1. third saddle point along the reaction path for Sc–O bond rupture by H3PO4 in water-solvated Sc(OH)F(H2O)-OSc(OH)2(H2O) (cluster model for Sc2O3), 3 further explicit waters, etchant at 1 mol/L, a path on which the metal first binds the new group; at this point: Sc-O breaks: B3LYP-D4/C-PCM Sc(central)–O(leaving) bond length 3.099 Å, magnitude of the imaginary frequency ν‡ 92 1/cm